Computed values

Within DFT-PBE, monoclinic K2MgHfO4 (C2/m, no. 12) (+2% strain along [001], no Poisson relaxation) is found to have an electron effective mass of 0.83 mₑ.